First-principles data

Task: estimate the LAK on r²SCAN geometries result for a Ga atom (with a share of the trapped electrons; neighbours O at 1.85, 1.87 and 1.89 Å; nearest metal In at 2.79 Å; 1.69 Å from the defect) at an O vacancy (charge 0; the missing O was bonded to 2 In and 1 Ga; nearest metals In at 1.6 Å, Ga at 1.7 Å, In at 2.6 Å, In at 3.3 Å and In at 3.6 Å) in amorphous In-Ga-O with In:Ga = 2:1 (remark: such values missed their lab check; a learned potential made the glass; the sign means little, as η is near 1).
Answer: ⁷¹Ga quadrupole coupling C_Q (eQV_zz/h) 10.3 MHz and η (EFG) 0.98

Q: What does r²SCAN molecular dynamics give for one impact of a neutral 5 eV F atom on reconstructed F-terminated a-SiO2 surface (incident along the normal, on a line that passes 0.56 Å from F 1.4 Å below the top and 0.92 Å from Si 2.3 Å below the top, slab at 0 K, depths below the host's highest atom, negative above it) (remark: one trajectory, not a mean; a learned potential made the glass)?
A: The kinetic energy carried by the projectile 88.6 fs into the trajectory is 0.64 eV, the kinetic energy carried by the projectile 112.6 fs into the trajectory is 0.43 eV, the kinetic energy carried by the projectile 154.5 fs into the trajectory is 0.08 eV and the kinetic energy carried by the projectile 196.5 fs into the trajectory is 0.05 eV.

Task: estimate the r²SCAN+rVV10 result for a single Pd adatom on Rh(100) (remark: the program warned about an electronic state).
Answer: shortest distance to an Rh atom at the transition state of the lowest-barrier hop 2.47 Å, adatom z coordinate at the saddle point of the easiest hop, with the clean surface's topmost atom at z = 0 2.00 Å, Bader charge at the saddle point for the most favorable hop -0.04 e and absolute value of the Hirshfeld-projected spin moment on the adatom, easiest-hop TS 0.00 Bohr magnetons

Q: What does LAK on r²SCAN geometries give for an O atom (bonded to 3 In; 3.07 Å from the defect) at interstitial H (charge -1; as H on metal; nearest metals In at 2.0 Å, In at 2.0 Å, Ga at 2.6 Å, Zn at 3.2 Å and In at 3.3 Å) in amorphous In-Ga-Zn-O (In:Ga:Zn = 2:3:1) (remark: such values missed their lab check; a learned potential made the glass; usually not the lowest form at this charge)?
A: The ¹⁷O quadrupole coupling constant (C_Q) is 5.41 MHz.

Q: What does PBEsol ΔSCF on r²SCAN geometries give for a gallium dopant on an aluminum site complexed with a nitrogen dopant on an oxygen site in α-Al2O3 (charge +3, atom: Ga with 5 O at 1.82 to 2.12 Å, part of the defect) (remark: such values missed their lab check, which had only other elements)?
A: The Ga 2p core-level shift with respect to Ga_Al in the 0 charge state is 1.42 eV.

Q: What does r²SCAN-D4/SMD//B3LYP-D4 give for water-driven Si-N bond cleavage of SiF2-NH in cyclic SiF2NH(SiH2NH)3 (SiNx cluster) in aqueous solution (3 further explicit waters, in pure water, associative path) (remark: this method missed its lab check; ωB97M-V's Si-N barriers are far below those from measured etch rates)?
A: The effective activation Gibbs energy at 25 °C (maximum rise above the lowest preceding minimum, reactants included) is 37.5 kJ mol⁻¹ and the log10 k (Eyring, per bond, k in s⁻¹, 25 °C, pure water) is 6.2.

Q: What does DFT-HSE06 give for a hafnium dopant on an yttrium site complexed with an yttrium-site vacancy in cubic Y2O3 (charge -1, spin 1/2, on the Y site with 6 O at a mean 2.28 Å and the Y site with 6 O at a mean 2.28 Å, about C1 symmetry, nucleus: Y with 6 O at 2.23 to 2.32 Å, 2.3 Å from the atom with the most spin) (remark: this charge is never the stable one; the isotropic part lacks core polarization)?
A: The yttrium-89 principal hyperfine coupling closest to zero is 5.65 MHz, the yttrium-89 principal hyperfine coupling of intermediate magnitude is 6.78 MHz and the largest-magnitude principal value of the ⁸⁹Y hyperfine tensor is 7.07 MHz.

Task: estimate the HSE06-D3(BJ)//r²SCAN+rVV10 with a ωB97M-V cluster correction result for the etch step (*N)3Si(NH2) + HCl(g) → (*N)3SiCl + NH3(g) (HCl replacing NH2) on non-crystalline Si3N4 with surface concentrations [NH2] = 4.3 nm⁻² and [NH] = 4.3 nm⁻² (at the Si that starts bonded to N at 1.72, N at 1.75, N at 1.77 and N at 1.77 Å, whose 1.72 Å bond breaks, 1.16 nm² cell) (remark: r2SCAN+rVV10 missed its lab check on barriers; a higher saddle may lie on the way; its edge-sharing tetrahedra may be unusually reactive; one patch of a glass that a learned potential made; one site of one small amorphous model; the saddle covers only a later part of the step; the saddle covers only part of the step; the surface is metastable, as it has a lower form).
Answer: reverse barrier from the adsorbed products 1.52 eV

Q: What does optB88-vdW//rev-vdW-DF2 give for Rh(CO)2 adsorbed on Al/Rh-terminated RhAl(110) precovered with 5.9 Al(CH3) per nm² (1.01 nm² cell) (remark: the same calculation in rev-vdW-DF2 missed its lab check on clean surfaces)?
A: The formation energy taking Rh(s), CH4(g), H2O(g) and H2(g) as the reference states is 1.93 eV and the ΔE_ads relative to the clean surface (positive = weaker adsorption) is -0.14 eV.

Q: What does rev-vdW-DF2 give for an ordered monolayer of the phosphonic acid C12H11O3P (R-PO(OH)2 → RPO3H* + ½ H2, R = biphenyl-4-yl) on clean Ir(111) (5.24 molecules per nm², 2 per cell) (remark: not checked against measurements; a thicker slab probably binds a little more strongly)?
A: The reaction energy per molecule relative to the uncoated surface and gas-phase molecules (negative = favorable) is -1.76 eV and the SAM formation energy per area vs the unfunctionalized surface and gas-phase precursor (favorable when negative) is -9.2 eV/nm².

Q: What does DFT-r2SCAN give for an O atom (bonded to 2 Ga and 1 Zn; 2.61 Å from the defect) at an O vacancy holding one H (charge -1; as H on metal; the missing O was bonded to 2 Ga and 2 Zn; nearest metals Ga at 1.6 Å, Zn at 1.7 Å, Zn at 2.0 Å, Ga at 2.5 Å and Zn at 3.4 Å) in a-InGaZnO4 (cooling rate 3 K/ps) (remark: not checked against measurements; a learned potential made the glass; it may ionize in a larger cell; metals trap two of the electrons, and in HSE06 such forms are almost never as stable as charge +1; without the cell's charged background, about 0.2 eV higher per unit of positive charge; with the core hole its sign may differ)?
A: The initial-state chemical shift of the O 1s binding energy from its mean in the defect-free film is 0.21 eV and the O 1s binding energy shift without final-state effects, relative to the same atom in the absence of the defect is 0.11 eV.

Q: What does r²SCAN on r²SCAN+rVV10 geometries give for an F atom (in F4W; bonded to W; F-W 1.84 Å) of the adsorbed product of the step WF5* → WF4* + F* (earlier: WF6 dissociates at its bond to F) on pristine monoclinic HfO2(-111) (coverage 0.76 per nm²) (remark: the product may have lower forms)?
A: The atoms-in-molecules (AIM) charge on F in the ground state is -0.61 e, the final-state Bader charge of F, including the core-hole charge is 0.05 e and the Bader electron gain ΔN of the adsorbate in response to core ionization (overestimates the transferred charge) is 0.34.

Q: What does PBEsol on rescaled r²SCAN geometries give for a free-standing (100) nanofilm (thickness 1.5 nm) of Nb3Al (Pm-3n, cubic) (11 atomic layers, both faces Al/Nb-terminated, 300 K, current along the more conductive in-plane <100> axis) (remark: not checked against measurements; functionals differ widely on its moments)?
A: The ballistic conductance per unit width at E − E_F = -0.2 eV is 8.08 G₀/nm, the ballistic conductance per unit width at E − E_F = -0.1 eV is 7.65 G₀/nm, the ballistic conductance per unit width at E − E_F = +0.1 eV is 6.94 G₀/nm and the ballistic conductance per unit width at E − E_F = +0.2 eV is 7.11 G₀/nm.

Task: estimate the DFT-r2SCAN result for a phosphorus dopant on a carbon site complexed with antisite silicon on the carbon sublattice in 4H-SiC (P6_3mc, hexagonal) (4H polytype, charge +1, Cs symmetry, local vibrational mode: the highest of 3, in a phonon gap) (remark: its lab check passed, but had no case like this).
Answer: wave number within the harmonic approximation 689 cm⁻¹ and ω_harm (defect ²⁸Si → ³⁰Si) 678 cm⁻¹

Task: estimate the r²SCAN+rVV10 result for the band of the twist of NH2 bonded to Mo and N (mixed with the rock of NH2 bonded to Mo and N; one mode per cell) at the reacting site after the step N2H4 → NHNH2* + H* (N2H4 dissociates at a bond to H) on clean Mo(110) (1.1 nm² cell) (remark: not checked against measurements; the product may have lower forms).
Answer: infrared intensity per cell for polarization perpendicular to the surface 0.0 km/mol

Q: What does DFT-r2SCAN give for a lithium dopant on an aluminum site in ordered In0.25Al0.75P (P-43m, cubic) (an ordered alloy)?
A: The closest lithium–phosphorus distance, charge state +4 is 2.52 Å, the distance of the Li atom from the lattice site, charge +4 is 2.45 Å, the closest lithium–phosphorus distance, charge state -1 is 2.39 Å, the distance of the Li atom from the lattice site, charge -1 is 0.08 Å, the closest lithium–phosphorus distance, charge state -2 is 2.41 Å and the distance of the Li atom from the lattice site, charge -2 is 0.01 Å.